compound  space group  functional  density [g/cm³]  states at Fermi level [per eV per atom]
Pd₂GaSb  Pmn2₁, orthorhombic  LDA  9.88  0.26